## Li2PbGeSe3S (space group Cm)
PET-OMat-S (machine-learned potential) results
bulk modulus: 24 GPa

## TiVTa2O8 (space group #44)
MACE-MPA-0 (machine-learned potential) results
bulk modulus: 181 GPa

## NaLaTe2 (space group R-3m)
PET-MAD-S 1.6 (machine-learned potential) results
bulk modulus: 28 GPa

## SnPb2SiO8 (space group #12)
PET-OMat-S (machine-learned potential) results
bulk modulus: 150 GPa